Calculated properties

HSE06+D3 gives C2H8ClNOGe (space group P-1) a calculated smallest direct gap of 5.411 eV.
vdW-DF3-opt2 gives C5H14ClN3 (space group P21/c) (at 8 GPa) (remark: doubtful: the cell isn't fully relaxed) a calculated smallest direct gap of 4.177 eV.
DD-r2SCANH predicts that C₄H₉NO₄Se (space group Pc, #7) has a calculated smallest direct gap of 7.340 eV.
PBEsol gives TlAgGeF₆ (space group F4̄3m, #216) a calculated smallest direct gap of 2.864 eV.
RS-DDH predicts that CClF₃ (space group Cmc2₁, #36) has a calculated smallest direct gap of 11.92 eV.
HSE06+D3(BJ) gives C₆H₈N₂O₂ (space group P2₁/c, #14) a calculated smallest direct gap of 3.370 eV and a hole mass (harmonic mean over directions) of 2.941 m_e.
HSE06 gives AgAlSiO4 (space group I-4) a calculated smallest direct gap of 4.428 eV.
HSE06 gives nickel lead hydride (NiPbH₆) (space group R3̄m, #166) a calculated smallest direct gap of 3.215 eV.
optB88-vdW predicts that As₂STe₂ (space group R3̄m, #166) has a calculated smallest direct gap of 0.641 eV.
HSEsol gives strontium lanthanum silver selenide (SrLaAgSe₃) (space group C2/m, #12) (+1.5% (010) biaxial strain) a calculated smallest direct gap of 1.661 eV.
r²SCAN predicts that calcium zirconium oxide (Ca₄Zr₄O₁₁) (space group Amm2, #38) (constrained to the Sr₄Zr₄O₁₁ lattice) has a calculated smallest direct gap of 0.701 eV.
evGW0@PBEsol gives C₁₀H₆I₆N₂O₂ (space group P1̄, #2) a calculated smallest direct gap of 2.916 eV.
r2SCANh gives lutetium scandium tantalum oxide (LuScTa₂O₈) (space group P2, #3) (+1.5% (100) biaxial strain) a calculated smallest direct gap of 5.470 eV.
HSE06 gives hafnium zirconium oxide (HfZr₃O₈) (space group P4̄m2, #115) a calculated smallest direct gap of 5.820 eV.
HSE06+D3(BJ) gives RbAs4N3O6 (space group P6/mmm) (on the lattice of KAs4N3O6) a calculated smallest direct gap of 4.489 eV and a median energy of the optical transitions of 8.729 eV.
HSE06 predicts that Sr4Mg4SnGe3 (space group Pm) has a calculated smallest direct gap of 0.384 eV.